RPBE//rev-vdW-DF2 gives SiH$_{3}$SiHSiH$_{3}$(ads) on (Ni,Si)-terminated NiSi(111) with PF$_{3}$(ads) already present at 2.6 nm⁻² (surface cell area 1.16 nm²) (remark: the same calculation in rev-vdW-DF2 missed its lab check on clean surfaces) an energy of formation from SiH$_{4}$(g) and H$_{2}$(g) of 0.47 eV and a change in adsorption energy relative to the clean surface (positive = weaker binding) of 0.78 eV.